Calculations on perovskite-type SrTiO₃ in which lanthanum replaces 1 of the strontium atoms and aluminum replaces 1 of the titanium atoms in 8 formula units (single SQS cell clamped at its stress-free shape and volume, P1 space group, pseudocubic setting with a ≤ b ≤ c, one domain, T = 0 K) with DFT-LDA (remark: the same calculation in r2SCAN+rVV10 missed its lab check; the cell is polar, so this may be a frozen ferroelectric's response; omits the quantum motion that keeps real SrTiO3 non-polar) yield a lowest principal static dielectric constant of 141, an intermediate principal value of the static permittivity tensor of 167 and a static dielectric constant κ along the highest-permittivity principal axis of 278.

Calculations on La in place of Al at the 180° domain wall on (21-30) in wurtzite AlN (an IDB* with a kink every 2½ cells, whose step moves those kinks, charge 0, one defect per 82 Å² of wall) with r2SCAN+rVV10 (remark: not checked against measurements) yield a magnitude of the defect energy difference between the two domains of 0.000 eV.

Calculations on the reaction MoOF4 → MoF4* + O* at a full inhibitor layer of acetic acid (bound by AcOH → C2H3O2* + ½ H2; 7.4 per nm²) on clean (110) facet of W (in-plane cell area 1.48 nm², pressure of the gas 10 Pa) with transition-state theory on r2SCAN+rVV10 (remark: not checked against measurements; each molecule is taken to wait as the bound ion; from a constrained structure, not a true saddle; the inhibitors move aside, over an unknown barrier; with estimated vibrations) yield a log10(k_−1/s⁻¹) for the reverse step at 400 °C of -1.7.

Calculations on a C atom (bonded to 3 H and C; C-C 1.48 Å) of intact adsorbed acetylacetone (enol) on clean β-Si₃N₄(0001) slab (surface concentration Γ = 0.67 nm⁻²) with PBEsol ΔSCF on r2SCAN+rVV10 geometries (remark: not checked against measurements; the surface is metastable, as it has a lower form; at best metastable, as a reacted form is lower) yield a C 1s core-level shift (CLS) referenced to the C atom bonded to 3 H and one C, 1.50 Å from the adjacent heavy atom, in an isolated acetylacetone molecule of 0.64 eV.